Computed values

Task: estimate the DFT-PBEsol result for the Ag-Ni-Sn compound Ag2NiSn (Fm-3m) (under 12 GPa pressure).
Answer: unit-cell parameter a 6.220 Å, density 10.85 g/cm3, nearest-neighbor distance averaged over all atoms 2.693 Å, minimum first-shell coordination distance d_min of Ag 2.693 Å, maximum distance from Ag to its first-shell neighbors 2.693 Å and ΔV/V -7.796 %

Task: estimate the DFT-PBE result for a sheet of Nb3S4Se2.
Answer: enthalpy of formation -1.03 eV per atom

Q: What does DFT-PBEsol give for cobalt palladium nickel germanide (Co2PdNiGe4) (Pm) ([010] axis strained uniaxially by +1%)?
A: The N(E) within ~0.2 eV of E_F is 0.318 states/eV per atom, the strain-induced change in total energy is 0.179 meV per atom and the uniaxial stress (tension positive) is 0.675 GPa.

Q: What does PW91 give for yttrium scandium gallium nitride (YScGaN3) (Imm2)?
A: The computed min. direct gap is 1.630 eV.

Task: estimate the PBE+D3 result for ordered AlP0.25As0.75 (Pc).
Answer: hole conductivity effective mass (directional harmonic mean) 0.253 m₀

Task: estimate the PET-OMAD-S (machine-learned potential) result for ordered AlP0.4As0.4Sb0.2 (I-4m2).
Answer: K_0 70 GPa

Task: estimate the DFT-PBEsol result for molybdenum chromium silicide (MoCrSi2) (P2_1) ((001) in-plane biaxial strain of -2.4%, no out-of-plane cell relaxation).
Answer: N(E) within ~0.2 eV of E_F 0.849 states/eV per atom and avg. in-plane stress (+ = tension) -14.11 GPa

Task: estimate the DFT-PBEsol result for ordered AlP0.5As0.5 (P-4m2) (in the Ga2PAs lattice).
Answer: computed bandgap energy 1.30 eV

Task: estimate the MACE-MPA-0 (machine-learned potential) result for ordered HgSe0.25Te0.75 (R3m) (biaxially strained by -3% in the (0001) plane).
Answer: strain-induced change in total energy 14.92 meV per atom and avg. in-plane stress (+ = tension) -2.293 GPa

Q: What does DFT-PBEsol give for copper zinc germanide (Cu6ZnGe) (P-6m2) (biaxially strained by -0.8% in the (0001) plane)?
A: The lattice strain Δd/d_0 of the (0001) planes is 0.567 %.

Task: estimate the HSE06@PBE result for 4H-SiC (P63mc) (at 3 GPa).
Answer: computed bandgap energy 3.21 eV
Experiment gives SiC (4H, P63mc) at ambient pressure a band gap of 3.2 eV (indirect).

Task: estimate the MACE-MPA-0+D3(BJ) (machine-learned potential) result for HfSSe (P3m1) (-4.5% uniaxial strain along [0001], other dimensions held).
Answer: lowest zone-centre optic mode frequency (negative when imaginary) 133.5 cm^-1